Simulation summary

surface reaction CH2CO_ads → CH2_ads + CO_ads over Ir(111) / harmonic transition-state theory on RPBE//rev-vdW-DF2 / log10 of the forward rate constant in s⁻¹ (200 °C): 11.3 / log10 of the forward rate constant in s⁻¹ (300 °C): 11.8 / log10 of the forward rate constant in s⁻¹ (400 °C): 12.1 / log10 of the backward rate constant in s⁻¹ (300 °C, per site at unit coverages): 0.8 / log10 of the reaction probability per collision from the gas (300 °C): -0.1
the reaction cyclo[C(CH2CH3)CH2CH2CH2CH2]* → cyclo[C(CH2CH3)CH2CH2CH2CH]* + H* on Ru(0001) / harmonic transition-state theory on rev-vdW-DF2 (remark: this method missed its lab check on barriers; the saddle is mainly another motion than the bond's breaking) / log10 of the forward rate constant in s⁻¹ (200 °C): 10.9 / log10 of the forward rate constant in s⁻¹ (300 °C): 11.3 / log10 of the forward rate constant in s⁻¹ (400 °C): 11.5 / log10 of the backward rate constant in s⁻¹ (300 °C, per site at unit coverages): 3.3
the reaction CCC* → C2* + C* on Mo(321) / harmonic transition-state theory on r²SCAN+rVV10//rev-vdW-DF2 (remark: the same calculation in rev-vdW-DF2 missed its lab check on barriers) / log10 of the forward rate constant in s⁻¹ (200 °C): 8.5 / log10 of the forward rate constant in s⁻¹ (300 °C): 9.3 / log10 of the forward rate constant in s⁻¹ (400 °C): 9.9 / log10 of the backward rate constant in s⁻¹ (300 °C, per site at unit coverages): 4.0
surface reaction CHNH_ads → CH_ads + NH_ads over Rh(111) / harmonic transition-state theory on optB88-vdW//rev-vdW-DF2 (remark: the same calculation in rev-vdW-DF2 missed its lab check on barriers) / log10 of the forward rate constant in s⁻¹ (200 °C): 2.1 / log10 of the forward rate constant in s⁻¹ (300 °C): 4.0 / log10 of the forward rate constant in s⁻¹ (400 °C): 5.4 / log10 of the backward rate constant in s⁻¹ (300 °C, per site at unit coverages): -1.5